Calculated properties

ordered In₁.₂₅Ga₀.₂₅Al₀.₅O₃ in P1 / DFT (LDA) (remark: doubtful: it includes the strain energy of another functional's geometry) / formation energy referenced to the R3̄ phases of In₃AlO₆ and Ga₃AlO₆: 14.33 meV atom⁻¹